Computed values

Q: What does r²SCAN+U give for MgFeRhO4 in P4122 (at 300 K)?
A: The lattice thermal conductivity along the a axis is 24 W/(m K), the phonon thermal conductivity along b is 24 W/(m K) and the κph ∥ c is 26 W/(m K).

Q: What does r²SCAN+rVV10 give for half-Heusler CePdBi (at 300 K)?
A: The κ_lat is 4.0 W/(m K), the phonon thermal conductivity of the isotopically pure crystal is 4.0 W/(m K), the phonon thermal conductivity κph in grains of size 100 nm is 2.8 W/(m K), the lattice thermal diffusivity is 2.6 mm²/s, the isochoric volumetric heat capacity is 1.53 MJ/(m³ K) and the anharmonic phonon linewidth as a percentage of phonon frequency (weighted by heat capacity) is 1.0.

Task: estimate the r²SCAN+rVV10 result for RbDy₂CuSe₄ in Cmcm, No. 63 (at 300 K).
Answer: κ_lat 2.2 W/(m K), phonon thermal conductivity of the isotopically pure crystal 2.2 W/(m K), phonon thermal conductivity κph in grains of size 100 nm 1.6 W/(m K), lattice thermal diffusivity 1.4 mm²/s, isochoric volumetric heat capacity 1.56 MJ/(m³ K) and anharmonic phonon linewidth as a percentage of phonon frequency (weighted by heat capacity) 2.0

Task: estimate the r²SCAN+rVV10 result for potassium tritelluride in Pnma, No. 62 (at 300 K).
Answer: κ_lat 0.54 W/(m K), phonon thermal conductivity of the isotopically pure crystal 0.54 W/(m K), phonon thermal conductivity κph in grains of size 100 nm 0.46 W/(m K), lattice thermal diffusivity 0.48 mm²/s, isochoric volumetric heat capacity 1.11 MJ/(m³ K) and anharmonic phonon linewidth as a percentage of phonon frequency (weighted by heat capacity) 4.9